First-principles data

crystal, system, method, remark, quadrupole coupling C_Q of ¹⁷O [MHz], field-gradient asymmetry η
low-density a-InGaZnO4 (ρ = 4.75 g/cm³), "O atom (bonded to 1 In, 2 Ga and 1 Zn; to 1 In and 2 Ga without the defect; 2.86 Å from the defect) at interstitial H (charge -1; as H on metal; nearest metals Ga at 1.5 Å, Ga at 3.2 Å and In at 4.0 Å)", r²SCAN, such values missed their lab check; a learned potential made the glass; usually not the lowest form at this charge, 1.81, 0.73